free-standing (001) slab of monoclinic (P21/c) Hf0.5Zr0.5O2 with 6 cation layers, alternate Hf and Zr planes, 2×1 cell, no passivation, 1 Sr for Hf and 1 V_O per 53 Å² of cell area, dopants just beneath the outermost cation layer of the face with the lower vacuum level before doping
functional: one-shot HSE06 on r²SCAN+rVV10 orbitals and geometries
remark: not checked against measurements; includes a lasting rearrangement of the host
solution energy (taking up rock-salt SrO and giving off monoclinic HfO2): 0.326 eV per Sr

free-standing (-111) slab of monoclinic (P21/c) ZrO2 with 6 cation layers, H2O coverage of 2 per face, 1 Sr in place of Zr and 1 missing O per 44 Å² cell, dopants in the second cation plane from the surface
functional: LDA on r²SCAN+rVV10 geometries
remark: not checked against measurements
solution energy (taking up rock-salt SrO and giving off monoclinic ZrO2): 1.081 eV per Sr